the gas-phase protolysis RhH(CO)4 + HCOOH → Rh(HCOO)(CO)4 + H2; CCSD(T)//ωB97X-D3(BJ) (remark: the same calculation in ωB97M-V missed its lab check on transition metals' reaction enthalpies); molar reaction enthalpy Δ_rH at T = 298 K: 50.4 kJ mol⁻¹